Calculated properties

With GGA-PBEsol, we obtain for HfS2 (Pbca) a V/N of 19.0 Å^3/atom.
Calculations on Zr2TaRu6Zn3 (Cmmm, orthorhombic) with HSE yield a V/N of 15.0 Å^3/atom.